Relaxed structures from a DFT study of Ag at the Σ3 (112)[1-10] symmetric tilt grain boundary in fcc Ir

They can include metastable forms and reference structures, such as a clean host or a free molecule. Learned potentials proposed many of the starting structures, and made any amorphous part.

A periodic cell (1 Ag and 127 Ir atoms), relaxed in r2SCAN with the first 16 atoms held:
128
Lattice="5.4376 6.6597 0 -5.4376 6.6597 0 0 0 25.5687" pbc="T T T"
Ir -0.68 1.606 0.54
Ir -3.399 8.266 0.54
Ir -0.68 8.266 0.54
Ir 2.039 8.266 0.54
Ir -4.758 6.097 1.374
Ir -2.039 6.097 1.374
Ir 0.68 6.098 1.374
Ir 3.399 6.097 1.374
Ir -2.039 2.767 24.195
Ir 0.68 2.768 24.195
Ir -2.039 9.427 24.195
Ir 0.68 9.427 24.195
Ir -3.399 4.936 25.029
Ir -0.68 4.936 25.029
Ir 2.039 4.936 25.029
Ir -0.68 11.596 25.029
Ir -0.681 3.863 2.008
Ir 2.038 3.862 2.008
Ir -0.68 10.523 2.008
Ir 2.039 10.523 2.008
Ir 0.682 1.667 2.839
Ir -2.037 8.323 2.838
Ir 0.682 8.327 2.839
Ir 3.401 8.323 2.838
Ir -3.402 6.099 3.702
Ir -0.679 6.099 3.702
Ir 2.039 6.1 3.693
Ir 4.755 6.099 3.693
Ir -2.04 3.88 4.389
Ir 0.679 3.882 4.389
Ir -2.041 10.543 4.392
Ir 0.678 10.542 4.389
Ir -0.682 1.674 5.214
Ir -3.399 8.336 5.211
Ir -0.682 8.336 5.212
Ir 2.038 8.334 5.214
Ir -4.755 6.122 6.021
Ir -2.041 6.129 6.032
Ir 0.673 6.122 6.021
Ir 3.397 6.126 6.034
Ir -0.681 3.89 6.743
Ir 2.041 3.889 6.743
Ir -0.685 10.549 6.743
Ir 2.037 10.55 6.743
Ir 0.674 1.675 7.565
Ir -2.041 8.338 7.569
Ir 0.681 8.334 7.565
Ir 3.396 8.332 7.574
Ir -3.403 6.125 8.377
Ir -0.679 6.125 8.377
Ir 2.028 6.12 8.358
Ir 4.764 6.12 8.358
Ir -2.042 3.908 9.076
Ir 0.691 3.918 9.085
Ir -2.042 10.562 9.078
Ir 0.664 10.578 9.085
Ir -0.67 1.718 9.924
Ir -3.408 8.335 9.937
Ir -0.683 8.335 9.936
Ir 2.018 8.377 9.925
Ir -4.725 6.141 10.762
Ir -2.042 6.142 10.769
Ir 0.641 6.142 10.762
Ag 3.395 6.17 10.888
Ir -0.68 3.916 11.401
Ir 2.012 3.869 11.423
Ir -0.661 10.529 11.423
Ir 2.031 10.575 11.402
Ir 0.664 1.731 12.242
Ir -2.043 8.391 12.241
Ir 0.687 8.391 12.242
Ir 3.395 8.477 12.286
Ir -2.044 5.042 13.331
Ir 0.681 5.042 13.328
Ir 0.669 11.702 13.328
Ir 3.394 4.968 13.363
Ir 2.047 7.201 14.145
Ir 4.742 7.201 14.145
Ir -3.405 7.208 14.152
Ir -0.682 7.208 14.152
Ir -2.042 2.792 14.82
Ir 0.672 2.779 14.799
Ir -2.043 9.427 14.825
Ir 0.68 9.439 14.799
Ir -3.404 4.987 15.632
Ir -0.684 4.987 15.632
Ir 2.031 4.984 15.643
Ir -0.681 11.644 15.643
Ir -4.762 7.213 16.479
Ir -2.041 7.216 16.477
Ir 0.678 7.213 16.479
Ir 3.396 7.215 16.481
Ir -0.682 2.772 17.186
Ir 2.034 2.767 17.191
Ir -0.68 9.428 17.191
Ir 2.036 9.431 17.186
Ir -2.041 4.984 18.007
Ir 0.677 4.984 18.008
Ir 3.397 4.984 18.006
Ir 0.679 11.643 18.009
Ir -3.401 7.198 18.819
Ir -0.682 7.198 18.818
Ir 2.036 7.198 18.821
Ir 4.756 7.198 18.821
Ir -2.041 2.774 19.537
Ir 0.677 2.775 19.54
Ir -2.041 9.435 19.537
Ir 0.679 9.434 19.54
Ir -3.4 4.989 20.356
Ir -0.682 4.989 20.356
Ir 2.037 4.989 20.356
Ir -0.682 11.649 20.356
Ir -4.759 7.203 21.173
Ir -2.04 7.203 21.172
Ir 0.678 7.203 21.173
Ir 3.397 7.202 21.174
Ir -0.682 2.759 21.874
Ir 2.038 2.759 21.874
Ir -0.681 9.419 21.874
Ir 2.038 9.418 21.874
Ir -2.039 4.991 22.728
Ir 0.679 4.99 22.729
Ir 3.399 4.991 22.729
Ir 0.681 11.65 22.729
Ir -3.399 7.189 23.56
Ir -0.681 7.189 23.56
Ir 2.038 7.189 23.559
Ir 4.758 7.189 23.559

A periodic cell (1 Ag and 127 Ir atoms), relaxed in r2SCAN with the first 16 atoms held:
128
Lattice="5.4376 6.6597 0 -5.4376 6.6597 0 0 0 25.5687" pbc="T T T"
Ir -0.68 1.606 0.54
Ir -3.399 8.266 0.54
Ir -0.68 8.266 0.54
Ir 2.039 8.266 0.54
Ir -4.758 6.097 1.374
Ir -2.039 6.097 1.374
Ir 0.68 6.098 1.374
Ir 3.399 6.097 1.374
Ir -2.039 2.767 24.195
Ir 0.68 2.768 24.195
Ir -2.039 9.427 24.195
Ir 0.68 9.427 24.195
Ir -3.399 4.936 25.029
Ir -0.68 4.936 25.029
Ir 2.039 4.936 25.029
Ir -0.68 11.596 25.029
Ir -0.68 3.861 2.006
Ir 2.039 3.861 2.007
Ir -0.682 10.521 2.006
Ir 2.038 10.521 2.007
Ir 0.681 1.664 2.839
Ir -2.037 8.326 2.839
Ir 0.683 8.324 2.839
Ir 3.401 8.326 2.834
Ir -3.4 6.098 3.694
Ir -0.681 6.098 3.694
Ir 2.039 6.1 3.693
Ir 4.755 6.1 3.694
Ir -2.04 3.879 4.385
Ir 0.678 3.883 4.388
Ir -2.04 10.54 4.386
Ir 0.679 10.543 4.388
Ir -0.679 1.669 5.218
Ir -3.399 8.331 5.208
Ir -0.682 8.331 5.209
Ir 2.035 8.328 5.218
Ir -4.763 6.117 6.024
Ir -2.041 6.119 6.027
Ir 0.681 6.117 6.024
Ir 3.397 6.115 6.029
Ir -0.683 3.885 6.732
Ir 2.038 3.884 6.741
Ir -0.683 10.544 6.74
Ir 2.038 10.545 6.732
Ir 0.674 1.669 7.561
Ir -2.042 8.336 7.558
Ir 0.679 8.328 7.561
Ir 3.396 8.341 7.559
Ir -3.4 6.122 8.374
Ir -0.684 6.122 8.373
Ir 2.036 6.123 8.38
Ir 4.756 6.123 8.38
Ir -2.041 3.906 9.075
Ir 0.679 3.902 9.068
Ir -2.042 10.561 9.089
Ir 0.677 10.561 9.068
Ir -0.688 1.682 9.934
Ir -3.431 8.336 9.903
Ir -0.657 8.338 9.902
Ir 2.037 8.342 9.934
Ir -2.042 6.09 10.693
Ir -4.749 6.148 10.773
Ir 0.665 6.148 10.772
Ir 3.396 6.136 10.765
Ir -0.678 3.904 11.409
Ir 2.013 3.933 11.386
Ir -0.661 10.592 11.385
Ir 2.03 10.564 11.409
Ir 0.63 1.731 12.241
Ir 0.722 8.391 12.241
Ir 3.395 8.389 12.245
Ag -2.042 8.394 12.278
Ir 3.394 5.03 13.327
Ir -2.044 5.077 13.325
Ir 0.674 5.054 13.33
Ir 0.676 11.714 13.33
Ir -3.439 7.217 14.206
Ir -0.647 7.217 14.206
Ir 2.036 7.218 14.164
Ir 4.752 7.217 14.164
Ir -2.042 2.8 14.801
Ir 0.678 2.795 14.788
Ir 0.675 9.454 14.788
Ir -2.042 9.452 14.886
Ir -3.401 4.986 15.633
Ir -0.686 4.986 15.634
Ir 2.034 4.992 15.634
Ir -0.684 11.652 15.634
Ir -4.767 7.219 16.497
Ir -2.041 7.228 16.483
Ir 0.683 7.219 16.497
Ir 3.396 7.223 16.488
Ir -0.683 2.78 17.188
Ir 2.032 2.78 17.202
Ir -0.679 9.438 17.203
Ir 2.037 9.441 17.187
Ir -2.041 4.991 18.008
Ir 0.676 4.99 18.01
Ir 3.396 4.994 18.007
Ir 0.679 11.65 18.01
Ir -3.401 7.203 18.828
Ir -0.681 7.203 18.828
Ir 2.037 7.204 18.825
Ir 4.755 7.204 18.824
Ir -2.041 2.778 19.54
Ir 0.676 2.781 19.54
Ir -2.041 9.441 19.544
Ir 0.68 9.441 19.54
Ir -3.401 4.993 20.358
Ir -0.682 4.993 20.358
Ir 2.038 4.996 20.359
Ir -0.683 11.655 20.359
Ir -4.76 7.207 21.176
Ir -2.04 7.207 21.179
Ir 0.679 7.207 21.176
Ir 3.397 7.206 21.184
Ir -0.683 2.762 21.877
Ir 2.037 2.763 21.873
Ir -0.68 9.423 21.874
Ir 2.039 9.421 21.877
Ir -2.039 4.993 22.729
Ir 0.68 4.992 22.73
Ir 3.399 4.992 22.73
Ir 0.68 11.651 22.73
Ir -3.4 7.19 23.563
Ir -0.68 7.19 23.563
Ir 2.039 7.191 23.563
Ir 4.757 7.191 23.563

A periodic cell (1 Ag and 127 Ir atoms), relaxed in r2SCAN with the first 16 atoms held:
128
Lattice="5.4376 6.6597 0 -5.4376 6.6597 0 0 0 25.5687" pbc="T T T"
Ir -0.68 1.606 0.54
Ir -3.399 8.266 0.54
Ir -0.68 8.266 0.54
Ir 2.039 8.266 0.54
Ir -4.758 6.097 1.374
Ir -2.039 6.097 1.374
Ir 0.68 6.098 1.374
Ir 3.399 6.097 1.374
Ir -2.039 2.767 24.195
Ir 0.68 2.768 24.195
Ir -2.039 9.427 24.195
Ir 0.68 9.427 24.195
Ir -3.399 4.936 25.029
Ir -0.68 4.936 25.029
Ir 2.039 4.936 25.029
Ir -0.68 11.596 25.029
Ir -0.681 3.859 2.018
Ir 2.039 3.86 2.005
Ir -0.681 10.52 2.006
Ir 2.039 10.519 2.019
Ir 0.681 1.661 2.838
Ir -2.037 8.325 2.841
Ir 0.682 8.321 2.839
Ir 3.4 8.318 2.842
Ir -3.401 6.097 3.694
Ir -0.68 6.096 3.694
Ir 2.039 6.096 3.7
Ir 4.755 6.096 3.7
Ir -2.041 3.884 4.394
Ir 0.674 3.876 4.388
Ir -2.04 10.541 4.394
Ir 0.683 10.537 4.388
Ir -0.683 1.666 5.217
Ir -3.398 8.327 5.211
Ir -0.683 8.327 5.211
Ir 2.038 8.326 5.217
Ir -4.761 6.117 6.035
Ir -2.041 6.108 6.027
Ir 0.679 6.117 6.035
Ir 3.396 6.106 6.05
Ir -0.682 3.881 6.746
Ir 2.009 3.876 6.713
Ir -0.654 10.536 6.714
Ir 2.037 10.541 6.746
Ir -2.042 8.296 7.544
Ir 0.69 1.68 7.569
Ir 0.664 8.34 7.57
Ir 3.396 8.323 7.57
Ir -3.401 6.118 8.387
Ir -0.682 6.118 8.387
Ir 2.015 6.151 8.382
Ir 4.777 6.152 8.383
Ir -2.041 3.899 9.091
Ir 0.628 3.901 9.089
Ag -2.042 10.552 9.083
Ir 0.727 10.562 9.089
Ir -0.687 1.669 9.952
Ir -3.42 8.294 9.957
Ir -0.67 8.293 9.958
Ir 2.035 8.329 9.952
Ir -4.767 6.127 10.771
Ir -2.042 6.129 10.78
Ir 0.682 6.127 10.771
Ir 3.396 6.151 10.806
Ir -0.68 3.891 11.423
Ir 2.021 3.902 11.439
Ir -0.67 10.562 11.439
Ir 2.03 10.551 11.424
Ir -2.043 8.39 12.239
Ir 3.395 8.391 12.249
Ir 0.676 1.723 12.251
Ir 0.676 8.382 12.251
Ir -2.044 5.06 13.329
Ir 0.673 5.058 13.33
Ir 3.394 5.06 13.324
Ir 0.676 11.717 13.331
Ir -3.403 7.223 14.16
Ir -0.683 7.224 14.16
Ir 2.038 7.229 14.166
Ir 4.752 7.229 14.165
Ir -2.043 2.803 14.795
Ir 0.677 2.804 14.8
Ir -2.042 9.463 14.798
Ir 0.676 9.463 14.8
Ir -3.402 5 15.631
Ir -0.685 5.001 15.63
Ir 2.035 5 15.631
Ir -0.685 11.66 15.631
Ir -4.76 7.23 16.484
Ir -2.042 7.228 16.485
Ir 0.676 7.229 16.484
Ir 3.396 7.229 16.487
Ir -0.683 2.786 17.184
Ir 2.037 2.785 17.183
Ir -0.684 9.444 17.183
Ir 2.036 9.445 17.184
Ir -2.041 4.997 18.006
Ir 0.678 4.997 18.003
Ir 3.397 4.997 18.003
Ir 0.678 11.656 18.003
Ir -3.401 7.209 18.823
Ir -0.682 7.209 18.823
Ir 2.036 7.208 18.823
Ir 4.755 7.209 18.823
Ir -2.041 2.785 19.535
Ir 0.678 2.785 19.535
Ir -2.041 9.444 19.535
Ir 0.678 9.445 19.535
Ir -3.401 4.997 20.354
Ir -0.682 4.997 20.355
Ir 2.037 4.997 20.355
Ir -0.682 11.657 20.355
Ir -4.76 7.209 21.174
Ir -2.041 7.208 21.175
Ir 0.678 7.209 21.175
Ir 3.397 7.208 21.175
Ir -0.681 2.765 21.872
Ir 2.037 2.764 21.872
Ir -0.681 9.424 21.872
Ir 2.038 9.424 21.872
Ir -2.039 4.993 22.729
Ir 0.68 4.994 22.728
Ir 3.399 4.993 22.728
Ir 0.68 11.654 22.728
Ir -3.4 7.191 23.559
Ir -0.68 7.191 23.56
Ir 2.038 7.191 23.56
Ir 4.757 7.191 23.56

A periodic cell (1 Ag and 127 Ir atoms), relaxed in r2SCAN with the first 16 atoms held:
128
Lattice="5.4376 6.6597 0 -5.4376 6.6597 0 0 0 25.5687" pbc="T T T"
Ir -0.68 1.606 0.54
Ir -3.399 8.266 0.54
Ir -0.68 8.266 0.54
Ir 2.039 8.266 0.54
Ir -4.758 6.097 1.374
Ir -2.039 6.097 1.374
Ir 0.68 6.098 1.374
Ir 3.399 6.097 1.374
Ir -2.039 2.767 24.195
Ir 0.68 2.768 24.195
Ir -2.039 9.427 24.195
Ir 0.68 9.427 24.195
Ir -3.399 4.936 25.029
Ir -0.68 4.936 25.029
Ir 2.039 4.936 25.029
Ir -0.68 11.596 25.029
Ir -0.68 3.859 2.008
Ir 2.038 3.861 2.011
Ir -0.68 10.52 2.007
Ir 2.039 10.521 2.012
Ir 0.685 1.662 2.843
Ir -2.037 8.322 2.838
Ir 0.682 8.322 2.838
Ir 3.398 8.321 2.842
Ir -3.402 6.092 3.695
Ir -0.681 6.094 3.697
Ir 2.039 6.093 3.695
Ir 4.757 6.093 3.695
Ir -2.04 3.878 4.39
Ir 0.679 3.877 4.39
Ir -2.039 10.538 4.393
Ir 0.677 10.538 4.394
Ir -0.681 1.672 5.214
Ir -3.403 8.325 5.209
Ir -0.681 8.329 5.212
Ir 2.041 8.325 5.209
Ir -4.76 6.113 6.031
Ir -2.04 6.113 6.026
Ir 0.677 6.113 6.025
Ir 3.396 6.113 6.031
Ir 2.038 3.879 6.747
Ir 2.036 10.538 6.747
Ir -0.681 3.878 6.751
Ir -0.682 10.535 6.762
Ir -2.069 8.323 7.528
Ir 0.704 8.324 7.528
Ir 0.678 1.664 7.561
Ir 3.396 8.324 7.562
Ir -3.385 6.121 8.388
Ir -0.682 6.072 8.361
Ir 2.022 6.122 8.388
Ir 4.756 6.112 8.39
Ir -2.044 3.893 9.091
Ir 0.68 3.893 9.092
Ir -2.058 10.586 9.078
Ir 0.693 10.585 9.079
Ir -0.685 1.665 9.945
Ir -3.449 8.317 9.943
Ag -0.685 8.314 9.892
Ir 2.079 8.318 9.943
Ir -4.763 6.117 10.776
Ir -2.07 6.093 10.789
Ir 0.705 6.093 10.788
Ir 3.398 6.118 10.776
Ir -0.683 3.89 11.416
Ir 2.05 3.875 11.418
Ir 2.021 10.535 11.417
Ir -0.683 10.542 11.457
Ir -2.062 8.366 12.248
Ir 0.697 8.365 12.248
Ir 0.677 1.712 12.253
Ir 3.395 8.372 12.252
Ir -2.042 5.053 13.332
Ir 0.674 5.053 13.332
Ir 3.393 5.057 13.338
Ir 0.677 11.716 13.338
Ir -3.395 7.229 14.169
Ir -0.683 7.228 14.155
Ir 2.029 7.228 14.169
Ir 4.755 7.222 14.168
Ir -2.043 2.801 14.803
Ir 0.678 2.801 14.803
Ir -2.04 9.467 14.811
Ir 0.675 9.466 14.812
Ir -3.402 5.004 15.63
Ir -0.684 5.001 15.63
Ir 2.034 5.004 15.631
Ir -0.684 11.665 15.638
Ir -4.76 7.231 16.49
Ir -2.041 7.232 16.49
Ir 0.677 7.231 16.49
Ir 3.396 7.23 16.49
Ir -0.682 2.785 17.186
Ir 2.035 2.788 17.188
Ir -0.682 9.445 17.186
Ir 2.038 9.447 17.188
Ir -2.04 4.998 18.006
Ir 0.677 4.998 18.006
Ir 3.396 4.998 18.008
Ir 0.679 11.658 18.007
Ir -3.4 7.21 18.825
Ir -0.682 7.209 18.827
Ir 2.037 7.21 18.826
Ir 4.756 7.21 18.828
Ir -2.04 2.787 19.537
Ir 0.678 2.786 19.537
Ir -2.04 9.446 19.537
Ir 0.677 9.446 19.537
Ir -3.4 4.998 20.357
Ir -0.682 4.997 20.357
Ir 2.037 4.998 20.357
Ir -0.681 11.657 20.357
Ir -4.758 7.209 21.176
Ir -2.041 7.21 21.177
Ir 0.679 7.21 21.177
Ir 3.396 7.209 21.176
Ir -0.681 2.765 21.873
Ir 2.037 2.766 21.874
Ir -0.681 9.425 21.874
Ir 2.038 9.426 21.874
Ir -2.038 4.994 22.73
Ir 0.68 4.994 22.73
Ir 3.4 4.994 22.729
Ir 0.68 11.654 22.73
Ir -3.399 7.191 23.561
Ir -0.681 7.191 23.562
Ir 2.038 7.19 23.561
Ir 4.757 7.191 23.562

A periodic cell (1 Ag and 127 Ir atoms), relaxed in r2SCAN with the first 16 atoms held:
128
Lattice="5.4376 6.6597 0 -5.4376 6.6597 0 0 0 25.5687" pbc="T T T"
Ir -0.68 1.606 0.54
Ir -3.399 8.266 0.54
Ir -0.68 8.266 0.54
Ir 2.039 8.266 0.54
Ir -4.758 6.097 1.374
Ir -2.039 6.097 1.374
Ir 0.68 6.098 1.374
Ir 3.399 6.097 1.374
Ir -2.039 2.767 24.195
Ir 0.68 2.768 24.195
Ir -2.039 9.427 24.195
Ir 0.68 9.427 24.195
Ir -3.399 4.936 25.029
Ir -0.68 4.936 25.029
Ir 2.039 4.936 25.029
Ir -0.68 11.596 25.029
Ir -0.68 3.859 2.005
Ir 2.039 3.859 2.012
Ir -0.68 10.52 2.01
Ir 2.038 10.519 2.012
Ir 0.681 1.661 2.841
Ir -2.037 8.32 2.841
Ir 0.682 8.32 2.841
Ir 3.401 8.321 2.841
Ir -3.402 6.091 3.697
Ir -0.681 6.087 3.694
Ir 2.039 6.091 3.697
Ir 4.757 6.085 3.698
Ir -2.044 3.871 4.399
Ir 0.682 3.871 4.399
Ir -2.041 10.53 4.392
Ir 0.678 10.53 4.393
Ir -0.681 1.658 5.212
Ir -3.402 8.317 5.214
Ir -0.681 8.319 5.22
Ir 2.039 8.318 5.213
Ir -4.762 6.105 6.036
Ir -2.042 6.104 6.027
Ir 0.679 6.104 6.027
Ir 3.398 6.105 6.036
Ir 2.034 3.869 6.746
Ir 2.039 10.529 6.746
Ir -0.682 3.876 6.752
Ir -0.682 10.532 6.756
Ir 0.674 1.655 7.563
Ir -2.04 8.314 7.565
Ir 0.675 8.315 7.564
Ir 3.398 8.314 7.563
Ir -3.405 6.102 8.389
Ir -0.682 6.09 8.376
Ir 2.04 6.103 8.39
Ir 4.755 6.091 8.409
Ir -2.043 3.885 9.082
Ir 0.678 3.884 9.082
Ir -2.067 10.533 9.07
Ir 0.702 10.535 9.07
Ir -0.686 1.657 9.943
Ir -3.395 8.322 9.946
Ir -0.685 8.273 9.904
Ir 2.025 8.32 9.946
Ir -2.041 6.117 10.774
Ir 0.675 6.117 10.773
Ir -4.742 6.152 10.757
Ir 3.376 6.152 10.758
Ir -0.684 3.892 11.419
Ir 1.985 3.877 11.418
Ag -0.683 10.546 11.44
Ir 2.085 10.537 11.419
Ir -2.071 8.353 12.239
Ir 0.704 8.352 12.239
Ir 0.677 1.717 12.253
Ir 3.394 8.377 12.254
Ir -2.044 5.074 13.332
Ir 0.674 5.074 13.332
Ir 3.361 5.104 13.341
Ir 0.708 11.764 13.343
Ir -3.394 7.241 14.176
Ir -0.683 7.247 14.156
Ir 2.027 7.241 14.176
Ir 4.754 7.232 14.164
Ir -2.042 2.821 14.796
Ir 0.676 2.82 14.795
Ir -2.044 9.48 14.779
Ir 0.679 9.48 14.78
Ir -3.399 5.012 15.636
Ir -0.684 5.014 15.632
Ir 2.031 5.012 15.636
Ir -0.684 11.672 15.614
Ir -4.76 7.243 16.486
Ir -2.039 7.245 16.493
Ir 0.674 7.245 16.493
Ir 3.394 7.243 16.486
Ir -0.682 2.796 17.183
Ir 2.037 2.796 17.184
Ir -0.683 9.461 17.176
Ir 2.036 9.456 17.184
Ir -2.042 5.007 18.001
Ir 0.679 5.008 18
Ir 3.398 5.007 18.001
Ir 0.677 11.666 18.001
Ir -3.402 7.218 18.824
Ir -0.682 7.216 18.826
Ir 2.038 7.218 18.824
Ir 4.755 7.217 18.826
Ir -2.04 2.794 19.535
Ir 0.678 2.794 19.534
Ir -2.04 9.453 19.534
Ir 0.678 9.453 19.534
Ir -3.4 5.004 20.355
Ir -0.682 5.004 20.357
Ir 2.036 5.004 20.355
Ir -0.682 11.663 20.353
Ir -4.758 7.214 21.175
Ir -2.041 7.214 21.176
Ir 0.678 7.214 21.175
Ir 3.396 7.214 21.175
Ir -0.681 2.769 21.87
Ir 2.038 2.77 21.871
Ir -0.681 9.429 21.871
Ir 2.037 9.429 21.871
Ir -2.04 4.996 22.729
Ir 0.682 4.996 22.729
Ir 3.4 4.996 22.729
Ir 0.68 11.656 22.729
Ir -3.4 7.193 23.56
Ir -0.681 7.192 23.561
Ir 2.039 7.192 23.56
Ir 4.757 7.192 23.562

A slab (1 Ag and 128 Ir atoms), relaxed in r2SCAN with the first 16 atoms held:
129
Lattice="5.4376 6.6597 0 -5.4376 6.6597 0 0 0 37.24" pbc="T T F"
Ir -2.042 2.775 17.245
Ir 0.677 2.776 17.245
Ir -2.042 9.435 17.245
Ir 0.677 9.435 17.245
Ir -3.402 4.942 18.081
Ir -0.683 4.942 18.081
Ir 2.036 4.942 18.081
Ir -0.683 11.602 18.081
Ir -0.683 1.612 19.157
Ir -3.402 8.273 19.157
Ir -0.683 8.272 19.157
Ir 2.036 8.272 19.157
Ir -4.761 6.105 19.993
Ir -2.042 6.105 19.993
Ir 0.677 6.106 19.993
Ir 3.396 6.105 19.993
Ir -2.045 5.099 6.496
Ir 0.674 5.1 6.496
Ir 3.393 5.099 6.496
Ir 0.674 11.759 6.496
Ir -3.404 7.23 7.211
Ir -0.685 7.23 7.211
Ir 2.034 7.23 7.211
Ir 4.752 7.23 7.211
Ir -2.045 2.769 7.837
Ir 0.674 2.769 7.837
Ir -2.045 9.429 7.837
Ir 0.674 9.429 7.837
Ir -3.405 4.986 8.716
Ir -0.686 4.986 8.716
Ir 2.032 4.986 8.716
Ir -0.686 11.645 8.716
Ir -4.764 7.243 9.529
Ir -2.045 7.243 9.529
Ir 0.673 7.243 9.529
Ir 3.392 7.243 9.529
Ir -0.685 2.788 10.232
Ir 2.034 2.788 10.233
Ir -0.685 9.447 10.232
Ir 2.034 9.448 10.233
Ir -2.044 4.993 11.042
Ir 0.675 4.993 11.042
Ir 3.394 4.993 11.042
Ir 0.675 11.653 11.042
Ir -3.403 7.212 11.854
Ir -0.684 7.212 11.854
Ir 2.034 7.212 11.854
Ir 4.753 7.212 11.854
Ir -2.043 2.789 12.585
Ir 0.676 2.789 12.585
Ir -2.043 9.448 12.585
Ir 0.676 9.448 12.585
Ir -3.404 5.007 13.409
Ir -0.685 5.007 13.41
Ir 2.034 5.007 13.41
Ir -0.685 11.667 13.41
Ir -4.761 7.216 14.217
Ir -2.042 7.216 14.217
Ir 0.676 7.216 14.217
Ir 3.395 7.216 14.217
Ir -0.683 2.772 14.918
Ir 2.035 2.772 14.918
Ir -0.684 9.432 14.918
Ir 2.035 9.432 14.918
Ir -2.042 5.003 15.782
Ir 0.677 5.003 15.782
Ir 3.396 5.003 15.782
Ir 0.677 11.663 15.782
Ir -3.402 7.197 16.61
Ir -0.683 7.197 16.609
Ir 2.036 7.197 16.609
Ir 4.755 7.197 16.609
Ir -0.683 3.867 20.631
Ir 2.036 3.867 20.63
Ir -0.683 10.526 20.631
Ir 2.036 10.526 20.629
Ir 0.678 1.674 21.456
Ir -2.042 8.334 21.456
Ir 0.677 8.334 21.457
Ir 3.396 8.334 21.457
Ir -3.402 6.102 22.314
Ir -0.683 6.103 22.32
Ir 2.035 6.102 22.321
Ir 4.754 6.103 22.32
Ir -2.041 3.887 23.024
Ir 0.677 3.886 23.024
Ir -2.043 10.546 23.024
Ir 0.675 10.546 23.024
Ir -0.685 1.677 23.831
Ir -3.404 8.337 23.832
Ir -0.685 8.337 23.831
Ir 2.034 8.337 23.83
Ir -4.76 6.117 24.65
Ir -2.045 6.117 24.65
Ir 0.673 6.119 24.652
Ir 3.397 6.119 24.652
Ir -0.686 3.882 25.385
Ir 2.034 3.882 25.387
Ir -0.684 10.542 25.385
Ir 2.034 10.543 25.386
Ir 0.675 1.662 26.192
Ir -2.045 8.322 26.192
Ir 0.675 8.325 26.196
Ir 3.393 8.325 26.196
Ir -3.404 6.114 26.999
Ir -0.684 6.12 27.012
Ir 2.033 6.12 27.002
Ir 4.751 6.12 27.012
Ir -2.045 3.912 27.716
Ir 0.676 3.913 27.717
Ir -2.048 10.572 27.717
Ir 0.672 10.572 27.716
Ir -0.685 1.658 28.526
Ir -3.406 8.317 28.521
Ir -0.688 8.318 28.526
Ir 2.032 8.324 28.521
Ir -4.756 6.1 29.399
Ir -2.053 6.1 29.399
Ir 0.648 6.097 29.368
Ir 3.418 6.098 29.367
Ir -0.692 3.891 30.036
Ir -0.68 10.551 30.036
Ir 2.033 10.56 30.034
Ir 2.034 3.887 30.055
Ir 0.673 1.762 30.749
Ir -2.044 8.421 30.75
Ir 0.671 8.437 30.76
Ir 3.395 8.437 30.76
Ag 2.034 6.188 31.773
